r²SCAN run on hexagonal Cu5In in P-62m, No. 189, (10-10) surface plane, 11.9 Å thick layer (remark: doubtful) finished: density of states within about 0.2 eV of the Fermi level = 0.409 states/eV per atom
HSE06 run on trigonal ordered K1.5Na0.5FeO4 in P-3m1, No. 164 finished: theoretical widest gap near the Fermi level = 3.165 eV, theoretical gap between filled and empty levels = 3.165 eV, largest spin moment on one atom = 1.484 μB
LDA run on orthorhombic I3Mo in Pmmn, No. 59, neutral interstitial Mo (Mo_i), 32-atom simulation cell finished: net spin moment of the cell = 0.000 μB, largest spin moment on one atom = 2.332 μB
LDA run on monoclinic ordered LiIn2BiSe0.5S1.5 in C2, No. 5 (remark: doubtful: it includes the strain energy of another functional's geometry) finished: energy of mixing from LiIn2BiSe2 and LiIn2BiS2 in the I-4m2 structure = 0.370 meV/atom
PBEsol run on tetragonal Co5FeZn2 in I4/mmm, No. 139, (100) surface plane, 9.8 Å thick layer finished: density of states within about 0.2 eV of the Fermi level = 0.962 states/eV per atom, spin polarisation near the Fermi level = -58.26 %, largest spin moment on one atom = 2.814 μB
r²SCAN run on tetragonal AgC2K in P4/mmm, No. 123, neutral vacancy on the Ag sublattice (V_Ag), relative to the pure elements, supercell of 32 atoms finished: formation energy = 3.26 eV
LDA run on Au3Ag in P-6m2, (11-20) surface, 8.6 Å film finished: density of states within about 0.2 eV of the Fermi level = 0.299 states/eV per atom
BEEF-vdW run on triclinic Al5Ni3PtTi in P1, No. 1, neutral vacancy on the Ni sublattice (V_Ni) (next to 8 Al, 2 Ni and 2 Pt), relative to the pure elements, supercell of 30 atoms (remark: doubtful: it includes the strain energy of another functional's geometry) finished: formation energy = 1.19 eV
LDA run on hexagonal MnSe in P63/mmc, No. 194, (11-20) surface plane, 9.4 Å thick layer (remark: not the ground state) finished: net magnetic moment = 1.80 μB per atom
PBEsol run on TaSi2 in P3112, Ga substituting for Ta, 1 in 9 finished: substitution energy = 3.94 eV
LDA run on tetragonal Al3CoMn2 in P4/mmm, No. 123 finished: density of states within about 0.4 eV of the Fermi level = 0.524 states/eV per atom, spin polarisation near the Fermi level = -29.38 %, largest spin moment on one atom = 2.473 μB
SOGGA run on Sr2YS3 in P-3m1, neutral Y vacancy, 24-atom cell, from the pure elements (remark: doubtful: it includes the strain energy of another functional's geometry) finished: formation energy = 2.44 eV
LDA run on hexagonal Al5Si in P-62m, No. 189, (10-10) surface plane, 4.2 Å thick layer finished: work function = 4.24 eV
PBEsol run on tetragonal O4TiW in I41md, No. 109, (110) surface plane, 11.9 Å thick layer finished: density of states within about 0.2 eV of the Fermi level = 0.507 states/eV per atom
r²SCAN+D4 run on trigonal CsF6HgRb in P3m1, No. 156, neutral interstitial F (F_i), 27-atom simulation cell (remark: doubtful: the cells may differ in a second way, such as a distortion that only some of them made, so their differences needn't come from the stated change) finished: density of states within about 0.4 eV of the Fermi level = 0.474 states/eV per atom
r²SCAN run on Mg6SeS2Te3 in P31m finished: volume = 28.4 Å³ per atom
PBEsol run on AuCu2Zn, (100) film, approximately 8 Å thick, with Ag on the outermost Au sites finished: work function = 4.51 eV
LDA run on Fe2Pt2V, (001) film, t_film ≈ 8 Å, surface ∥ parent {110}_tet (remark: doubtful) finished: work function = 5.07 eV
Stillinger-Weber (force field) run on monoclinic ordered Zn0.2Cd0.8S0.4Te0.6 in Cm, No. 8 finished: elastic Debye temperature = 230.0 K
HSE06+D3(BJ) run on monoclinic AlSbSe4 in C2/m, No. 12 finished: density of states within about 0.4 eV of the Fermi level = 0.339 states/eV per atom
SG4 run on monoclinic Cs4O4Pt in C2/m, No. 12, (010) surface plane, 6.6 Å thick layer finished: ionization potential = 1.38 eV
r²SCAN+rVV10 run on B20 AlPd, Au on the Pd site (Au_Pd), substitution level 1/16 (remark: doubtful) finished: substitution energy = 0.71 eV
vdW-DF-C09 run on hexagonal AlIrLu in P-62m, No. 189, (10-10) surface plane, 6.0 Å thick layer finished: work function = 3.20 eV
r²SCAN+rVV10 run on monoclinic Au2La2Ni in C2/m, No. 12, (010) surface plane, 8.0 Å thick layer finished: density of states within about 0.2 eV of the Fermi level = 0.645 states/eV per atom